Computed values

Ag3Na3Sb2 (No. 166); PET-OMat-S+D3(BJ) (machine-learned potential); formation enthalpy: -0.23 eV atom⁻¹
AuGe2LaPd (No. 119); MACE-MPA-0 (machine-learned potential); C44: 40.21 GPa; Poisson's ratio ν_H in the Hill approximation: 0.342; speed of sound (longitudinal, polycrystalline): 3.735 km/s; isotropic aggregate V_S: 1.831 km/s; θ_D^el: 223.7 K
ZrAgCuSn (F-43m); rev-vdW-DF2 (remark: doubtful: it includes the strain energy of another functional's geometry); formation enthalpy: -0.09 eV atom⁻¹
Cs3RbS2 (P-4m2); PET-OMAD-S (machine-learned potential) (remark: without LO-TO splitting); highest Γ-point phonon frequency: 165 cm⁻¹
L12 TiIr3 (Pm-3m), +2% biaxial strain in the (001) plane, other dimensions held; r²SCAN (remark: without LO-TO splitting); highest Γ-point phonon frequency: 186 cm⁻¹
Cu3S3SeV (No. 160); PBEsol; formation enthalpy: -0.60 eV atom⁻¹
TiVCu2Ge4 (P4mm); PET-OMAD-S (machine-learned potential); atomic volume: 14.1 A^3/atom
Hf2RuZn (No. 123); PBEsol; atomic volume: 17.0 A^3/atom
BrCl2NbO (No. 12), at p = 2 GPa; HSE06+D3(BJ); minimum optical phonon frequency ω_min at the Γ point (imaginary modes negative): -128.2 cm⁻¹
FeSc (No. 221); LDA; mean density of states in a window of roughly ±0.4 eV centred on E_F: 1.518 states/eV per atom; electron spin polarization in an energy window around E_F: -39.59 %; maximum spin magnetic moment on a single atom: 0.595 μ_B
CaHgNi4 (No. 216); PBEsol; atomic volume: 13.8 A^3/atom
defect chalcopyrite CoGa2S4; HISS; atomic volume: 20.9 A^3/atom
Ti3Ir2NiAl3 (P-62m), +4.5% biaxial strain in the (0001) plane, other dimensions held; r²SCAN; mean density of states in a window of roughly ±0.2 eV centred on E_F: 0.314 states/eV per atom; E_strain: 74.03 meV/atom; direction-averaged in-plane stress σ_ip (positive for tension): 16.07 GPa
Sr2CaInN3 (P4/mmm); SevenNet-l3i5 (machine-learned potential); bulk modulus K: 56 GPa
Lu2IrNi3 (R-3m); r²SCAN-L (remark: doubtful: it includes the strain energy of another functional's geometry); formation enthalpy: -0.61 eV atom⁻¹
Hf2AlC MAX phase (P63/mmc), on the lattice of Hf2GaC; SevenNet-0 (machine-learned potential) (remark: without LO-TO splitting); highest Γ-point phonon frequency: 541 cm⁻¹
MgZn2O3 (I4/mmm), +2.25% biaxial strain in the (001) plane; PET-MAD-S 1.6 (machine-learned potential); E_strain: 7.446 meV/atom; direction-averaged in-plane stress σ_ip (positive for tension): 5.215 GPa
AuMoTa2 (No. 225); r²SCAN (remark: without LO-TO splitting); highest Γ-point phonon frequency: 205 cm⁻¹
ZnTlAlSeTe3 (P1); HSE12; minimum optical phonon frequency ω_min at the Γ point (imaginary modes negative): 52.58 cm⁻¹
AgAuSc (No. 107), -2% uniaxial strain parallel to [110]; OFR2; atomic volume: 17.8 A^3/atom
ScSi2 (No. 141); r²SCAN; mean density of states in a window of roughly ±0.2 eV centred on E_F: 0.372 states/eV per atom; orientationally averaged unscreened plasma frequency: 4.903 eV; ħω_p,ab: 3.878 eV; intraband plasma frequency ω_p (E ∥ c): 6.484 eV; product of resistivity and electron mean free path, averaged over directions: 14.43 10⁻¹⁶ Ω m²; resistivity–mean free path product in the basal plane: 20.30 10⁻¹⁶ Ω m²
Ge2SSe2Te (No. 156); HSE06 (remark: doubtful: it includes the strain energy of another functional's geometry); formation enthalpy: -0.05 eV atom⁻¹
Si3Sn (No. 59), -4.5% uniaxial strain parallel to [010]; r²SCAN; largest Sn–ligand distance in the first coordination shell: 2.570 Å; ⟨ε_⊥⟩: 0.957 %
LaGa2Ge2 (P-3m1); r²SCAN; mean density of states in a window of roughly ±0.2 eV centred on E_F: 0.353 states/eV per atom; orientationally averaged unscreened plasma frequency: 4.101 eV; ħω_p,ab: 4.828 eV; intraband plasma frequency ω_p (E ∥ c): 1.961 eV; product of resistivity and electron mean free path, averaged over directions: 20.79 10⁻¹⁶ Ω m²; resistivity–mean free path product in the basal plane: 15.45 10⁻¹⁶ Ω m²
SbTe2 (C2/m), on the lattice of AsTe2; PET-OMat-S (machine-learned potential); minimum optical phonon frequency ω_min at the Γ point (imaginary modes negative): 37.36 cm⁻¹
GeMg2O6Ti (No. 12); DD-r²SCANH; computed VBM–CBM gap: 4.68 eV
Pd3Pt (No. 65); PBEsol; room-temperature resistivity: 9.1 uOhm cm
ZnAg2SiS4 (Pmn21); r²SCAN; formation enthalpy: -0.62 eV atom⁻¹
Al5CoLa (No. 123); HSE06; atomic volume: 18.3 A^3/atom
AlB2GaN4 (No. 6), -3% (010) biaxial strain; HSE06; computed minimum direct band gap: 5.677 eV; E_strain: 34.03 meV/atom; direction-averaged in-plane stress σ_ip (positive for tension): -22.73 GPa
In2Si2S3O3 (P1); rev-vdW-DF2; computed minimum direct band gap: 1.809 eV
inverse perovskite InNSc3, -3% [111] uniaxial strain, lateral dimensions fixed; LDA (remark: without LO-TO splitting); highest Γ-point phonon frequency: 543 cm⁻¹